Simulation summary

tetragonal TiCu4Zn5 (space group P4/mmm, no. 123) by r²SCAN -> Ti 3d orbital occupancy per atom 3.2, occupied Ti 3d band centre relative to E_F -1.53 eV, Cu 3d orbital occupancy per atom 9.8, occupied Cu 3d band centre relative to E_F -3.38 eV, Zn 3d orbital occupancy per atom 10, occupied Zn 3d band centre relative to E_F -7.62 eV